With DD-PBE0 on HSE06 geometries, we obtain for a defect pair of a tantalum-on-hafnium substitution and a lanthanum-on-hafnium substitution in HfZrO4 (space group Pc) (polar orthorhombic phase, Hf and Zr in alternate (001) planes, charge +1, spin 1/2, about C1 symmetry, nucleus: Ta with 7 O at 1.87 to 2.27 Å, part of the defect, 3.75 Å from the atom with the most spin) (remark: transition-metal guests' couplings missed their lab check; a lower, rearranged state exists; the isotropic part lacks core polarization) an anisotropic hf constant b(¹⁸¹Ta) (defined by A∥ = a + 2b) of -0.12 MHz.